Calculated properties

- La3GeS2 (space group Immm), (001) surface, 18.8 Å film: r²SCAN+SOC surface energy 0.87 J/m^2
- PdPtGe (space group I-4m2, no. 119), (100)-oriented surface, film thickness 4.0 Å: r²SCAN+SOC (remark: doubtful) average DOS within approximately ±0.2 eV of the Fermi level 0.472 states/eV per atom
- Ga3AlP3Sb (space group R3m, no. 160), (11-20)-oriented surface, film thickness 9.9 Å: HSE calculated minimum direct band gap 1.540 eV
- FeCo3Ga2 (space group P4/mmm, no. 123), substitutional Mn impurity at the Fe site (Mn_Fe), on 1 of 4 sublattice sites: HSE (remark: doubtful: the cells may be in different spin or electronic states, so their differences needn't come from the stated change) average DOS within approximately ±0.4 eV of the Fermi level 0.172 states/eV per atom, spin polarisation near the Fermi level 14.72 %, net spin magnetization integrated over the cell 22.43 Bohr magnetons
- TiTa2W2Mo4 (space group C2/m), (001) surface, 13.4 Å film: r²SCAN surface energy 2.89 J/m^2
- Ta2Nb7 (space group C2/m), Hf substituting for Nb (site 1 of 4), 1 in 28: HSE substitution energy E_sub 0.29 eV
- TiAu4 (space group I4/m), (101) surface, 10.1 Å film: HSE calculated bandgap energy 0.00 eV
- In2Ga4AlSb7 (space group Imm2), neutral In-on-Sb antisite (next to 1 Al and 3 Ga), 28-atom cell: CAM-B3LYP (remark: doubtful: the moment doesn't fit the electron count, so bands are partly filled on this k-mesh) calculated occupied-unoccupied gap 0.000 eV, net spin magnetization integrated over the cell 0.750 Bohr magnetons, maximum atom-resolved spin moment 0.098 Bohr magnetons
- Ca6Pd5Ag (space group Cmmm, no. 65), neutral Pd monovacancy (V_Pd) (site 3 of 3), 36-atom host supercell: GGA-PBEsol average DOS within approximately ±0.4 eV of the Fermi level 0.367 states/eV per atom
- Ir7Cd (space group Immm): LDA+SOC average DOS within approximately ±0.4 eV of the Fermi level 0.962 states/eV per atom
- Cr7Ge (space group R-3m, no. 166), closely spaced impurity pair: MS-PBEl net spin magnetization integrated over the cell 0.001 Bohr magnetons
- MgYPd4Sn2 (space group R-3m): r²SCAN calculated bandgap energy 0.00 eV
- Sr2Mn2OSe2F2 (space group I4/mmm, no. 139), substitutional Cl impurity at the Se site (Cl_Se), on 1 of 8 sublattice sites: HSE (remark: doubtful) net spin magnetization integrated over the cell 0.000 Bohr magnetons, maximum atom-resolved spin moment 4.459 Bohr magnetons
- LiCrSe2 (space group R-3m, no. 166): r²SCAN lattice constant a 3.698 angstrom, c 18.81 angstrom, crystallographic density Dx 4.850 g/cm3, average nearest-neighbor distance 2.604 angstrom, shortest interatomic distance d_min 2.555 angstrom
- TeS (space group P1, no. 1), substitutional N impurity at the S site (N_S) (site 3 of 3), on 1 of 12 sublattice sites: GGA-PBEsol (remark: doubtful) net spin magnetization integrated over the cell 0.205 Bohr magnetons, maximum atom-resolved spin moment 0.034 Bohr magnetons
- LiAuH2 (space group R-3m), (11-20) surface, 11.0 Å film: rSCAN (remark: doubtful: it includes the strain energy of another functional's geometry) surface energy 0.37 J/m^2
- Cs2Pb2STe2 (space group C2/m, no. 12), (010)-oriented surface, film thickness 10.5 Å: GGA-PBEsol surface energy 0.18 J/m^2
- Nb5Te4 (space group I4/m), Lu substituting for Nb (7-fold site), 1 in 15: HISS (remark: doubtful: the cells may differ in a second way, such as a distortion that only some of them made, so their differences needn't come from the stated change) average DOS within approximately ±0.4 eV of the Fermi level 0.266 states/eV per atom
- NbWSnS6 (space group Cm, no. 8), two-dimensional (2D) nanosheet, 2 layers thick: rVV10 average DOS within approximately ±0.2 eV of the Fermi level 0.410 states/eV per atom
- Mg6AuZn (space group I4/mmm, no. 139), (100)-oriented surface, film thickness 4.6 Å: GGA-PBEsol surface energy 0.83 J/m^2
- Ti2Mo2S7Te (space group P3m1, no. 156): r²SCAN+D3(BJ)-ATM average DOS within approximately ±0.4 eV of the Fermi level 0.298 states/eV per atom, spin polarisation near the Fermi level 24.60 %, maximum atom-resolved spin moment 0.518 Bohr magnetons
- platinum diselenide, substitutional Ga impurity at the Pt site (Ga_Pt) in a sheet, on 1 of 12 sublattice sites: vdW-DF3-opt1 workfunction 5.83 eV
- Ba2CuO2F2 (space group I4/mmm), neutral Cu vacancy, 35-atom cell, from the pure elements: r²SCAN+SOC (remark: doubtful: it includes the strain energy of another functional's geometry) E_form 1.25 eV
- FrRb2Br3 (space group P-3m1, no. 164), (10-10)-oriented surface, film thickness 4.3 Å: HSE calculated bandgap energy 4.20 eV